(0001)-oriented trigonal Zr₆NaN₃S₆ surface (P-31m, #162)
functional: DFT-r2SCAN
work function Φ: 3.26 eV

(001)-oriented orthorhombic Mn₅GeSi₂ surface (Cmcm, #63)
functional: DFT-r2SCAN
work function Φ: 4.10 eV

(10-14)-oriented rhombohedral AcO surface (R-3m, #166)
functional: r2SCAN+rVV10
work function Φ: 2.85 eV

(100)-oriented tetragonal SnIn₄Hf₂ surface (P4/mbm, #127)
functional: DFT-PBEsol
work function Φ: 4.19 eV

(0001)-oriented hexagonal W₂N surface (P6₃/mmc, #194)
functional: DFT-r2SCAN
work function Φ: 5.73 eV

(210)-oriented B20 RhSi surface (P2₁3, #198)
functional: DFT-r2SCAN
work function Φ: 4.89 eV

V3O (C2/m), (010) surface
functional: DFT-r2SCAN
work function Φ: 3.99 eV

(10-10)-oriented hexagonal Hf₄SiN₃ surface (P6₃/mmc, #194)
functional: DFT-r2SCAN
work function Φ: 2.96 eV

Pt2CuAl (P4/mmm), (102) surface
functional: DFT-r2SCAN
work function Φ: 5.10 eV

(011)-oriented orthorhombic Ti₃O surface (Pmma, #51)
functional: DFT-r2SCAN
work function Φ: 3.78 eV

(10-10)-oriented hexagonal GaZr₂ surface (P6₃/mmc, #194)
functional: DFT-r2SCAN
work function Φ: 3.47 eV

(100)-oriented cubic GaPtMg₂ surface (Fm-3m, #225)
functional: DFT-r2SCAN
work function Φ: 3.46 eV

(001)-oriented tetragonal HgAuRe₂Ti₃ surface (P4/mmm, #123)
functional: DFT-r2SCAN
work function Φ: 4.34 eV

(11-23)-oriented rhombohedral OsReNb₃ surface (R-3m, #166)
functional: DFT-r2SCAN
work function Φ: 4.08 eV

(111)-oriented tetragonal W₄VGe₂Si surface (I4/mcm, #140)
functional: DFT-PBEsol
work function Φ: 4.53 eV

(211)-oriented orthorhombic FeTbB₄ surface (Pbam, #55)
functional: DFT-r2SCAN
work function Φ: 3.88 eV